First-principles data

PBE+U gives Rb₂Mn₆O₇ (No. 136) a cell parameter a of 11.26 Å and a lattice parameter c of 3.631 Å. GGA-PBE gives ZrSnS2Se2 (C2) a mean atomic volume of 33.2 Å^3/atom. PW91 gives HfZr3O8 (P-4m2) a heat of formation of -3.55 eV per atom. RPBE gives gamma′-Fe₄C (+3% strain along the [111] axis, no transverse cell relaxation) a magnetic moment per atom of 1.68 Bohr magnetons per atom. DFT-LDA predicts that Ga₂AlN₃ (No. 156) (-1.5% [112̄0] uniaxial strain) has a hole eff. mass (directional harmonic avg.) of 0.505 m_e, a strain energy per atom of 2.434 meV/atom and a uniaxial stress σ (positive in tension) of -4.716 GPa. PBE+D3(BJ) predicts that CuAlOSe (No. 25) has a heat of formation of -0.74 eV per atom. r²SCAN predicts that In₂Ga₂P₃As (No. 160) (-3% [0001] uniaxial strain) has a mean atomic volume of 23.2 Å^3/atom. PBE+D3(BJ) predicts that CaHgH₃F (No. 38) has a wavenumber of the lowest-lying optical phonon at the Brillouin zone centre (negative if imaginary) of -1420 cm-1.